Computed values

Within r²SCAN+rVV10, C11H14N4O5 (P-1) is found to have a nearest neighbours (H–O) of 0.97 Å, a nearest neighbours (H–N) of 1.03 Å, a nearest neighbours (C–H) of 1.08 Å, a nearest neighbours (C–O) of 1.23 Å, a nearest neighbours (C–C) of 1.36 Å and a nearest neighbours (C–N) of 1.36 Å.